PBEsol predicts that Al1 In3 N4 (space group Pm) ((001)-plane biaxial strain: +1.5%) has an electron effective mass of 0.06 m_0.
revTPSS gives Ba1 O6 Pb1 Sn2 (space group P4/mmm) an electron effective mass of 0.23 m_0.
PBE gives Al3 Ga3 In2 N8 (space group Cm) (under uniaxial strain of +0.5% in the [001] direction) (remark: doubtful: the differences between the cells may be largely numerical noise or rounding) an electron effective mass of 0.17 m_0.
GFN1-xTB (tight binding) predicts that C5 Si4 Sn1 (space group P3m1) (shear strain of +3.38% between the [1-100] and [11-20] directions) (remark: doubtful) has an electron effective mass of 0.58 m_0.
PBE gives Ge1 O4 Si1 (space group C222_1) (under uniaxial strain of -1% in the [001] direction) an electron effective mass of 0.53 m_0.
PBE gives Cd1 Mg1 S4 Zn2 (space group Amm2) an electron effective mass of 0.21 m_0.
GFN1-xTB (tight binding) predicts that TiO2 (space group Fd-3m) has an electron effective mass of 1.76 m_0. Measurements on TiO2 (anatase, I41/amd) find an electron mass of 1 m_e (single crystal).
LDA predicts that Ga4AlP5 (space group I-4m2) (remark: doubtful) has an electron effective mass of 0.34 m_0.
LDA predicts that Cd2 Mg1 Se2 Te1 (space group P3m1) has an electron effective mass of 0.06 m_0.
LDA predicts that Ga2 S2 Te1 (space group I4_1md) has an electron effective mass of 0.36 m_0.
AM05 predicts that C2 Hf1 Si1 (space group R3m) (remark: doubtful) has an electron effective mass of 0.46 m_0.
rev-vdW-DF2 predicts that hexagonal BN (at 3 GPa) has an electron effective mass of 0.44 m_0.
PBE predicts that Na2 Nb1 O6 Ta1 (space group P4/m) (+3% biaxial strain in (001), no Poisson relaxation) (remark: doubtful) has an electron effective mass of 0.42 m_0.
mBJ gives tetragonal PbTiO3 (remark: doubtful: the k-points may have missed a band edge, or a crossing of bands) an electron effective mass of 1.05 m_0.
PBE+D3(BJ) predicts that As1 Ga3 P2 (space group P3m1) (remark: doubtful) has an electron effective mass of 0.10 m_0.
PBE+D3(BJ) predicts that Al3BN4 (space group Cmc21) has an electron effective mass of 0.57 m_0.
r2SCAN gives In1 N3 Sc1 Y1 (space group P3m1) an electron effective mass of 0.49 m_0.
PBE gives Ge1 N8 Si2 Sn3 (space group C2) (under uniaxial strain of +1.6% in the [010] direction) an electron effective mass of 0.19 m_0.
PBE gives Zn3S2Te (space group P3m1) (remark: doubtful: the gap is so narrow that the bands may be inverted) an electron effective mass of 0.11 m_0.
PBE gives Al1 N3 Sc1 Y1 (space group P3m1) (remark: doubtful: the gap is so narrow that the bands may be inverted) an electron effective mass of 0.27 m_0.
r2SCAN+rVV10 predicts that Bi2Sb2Se3STe2 (space group Cm) has an electron effective mass of 0.15 m_0.
r2SCAN predicts that Bi1 Li3 (space group Fm-3m) (at 2 GPa) has an electron effective mass of 0.34 m_0.
rev-vdW-DF2 gives Al1 As2 B3 N2 (space group Pmm2) (at 4 GPa) an electron effective mass of 0.42 m_0.
PBE predicts that I3 Rb1 Sr1 (space group Pnma) has an electron effective mass of 0.29 m_0.
PBE+U predicts that Ba1 Ca1 O6 Sn2 (space group P4/mmm) has an electron effective mass of 0.14 m_0.
r2SCAN predicts that Ba1 O6 Sn1 Sr1 Zr1 (space group F-43m) has an electron effective mass of 0.46 m_0.
LDA gives Ga3 In1 O6 (space group Cm) (at 6 GPa) an electron effective mass of 0.22 m_0.
PBE gives Rb3NbO8 (space group I-42m) an electron effective mass of 2.25 m_0.
PBE gives KNa7B4O10 (space group P1) an electron effective mass of 0.52 m_0.
PBE gives zincblende CdS (at 4 GPa) an electron effective mass of 0.13 m_0. Measurements on CdS (P63mc) at ambient pressure find an electron mass of 0.2 m_e (300 K).
LDA predicts that Cs1 Na5 S6 (space group Amm2) has an electron effective mass of 0.35 m_0.
BLYP gives c-ZrO2 an electron effective mass of 0.88 m_0.